the gas-phase dissociation GeMe2(tBu) → GeMe2 + tBu; PBE0-D3(BJ)//ωB97X-D3(BJ) (remark: not checked against measurements; a structure keeps a stray imaginary mode); bond dissociation energy D_0 1.69 eV